Calculated properties

[r²SCAN+rVV10] RbEu2Br5 (I4/mcm), at 300 K: cubic force at classical thermal amplitudes (% of harmonic) = 23, Γ_4ph as a percentage of Γ_total for heat-carrying phonons = 11, tunnelling contribution as a percentage of thermal conductivity = 21
[r²SCAN with spin–orbit coupling] enargite-type Cu3S4Sb (remark: The undoped crystal's own electrons and holes change the coefficient by 10 μV/K or more up to 10²⁰ per cm³ at 300 K, up to 10²⁰ at 600 K and up to 10²¹ at 900 K, and the second set's often at heavier doping and lower temperature too. Those values, of which some even have their sign reversed, hang on the gap, and on giving electrons and holes the same relaxation time. r2SCAN usually makes a gap too narrow. HSE06 gives these bands a gap of 0.49 eV): Seebeck coefficient S_c of the undoped material at 300 K = -38 uV/K, Seebeck coefficient S_c of the undoped material at 600 K = 26 uV/K, Seebeck coefficient S_c of the undoped material at 900 K = 63 uV/K
[r²SCAN] Ba2OP2Zn2 (C2/m): E_form = -1.40 eV/atom
[r²SCAN] Zr6CuBi2 (P-62m): axial strain ε_a (%) at a volume strain of 1% = 0.29, percent change in lattice parameter c per 1% change in volume = 0.42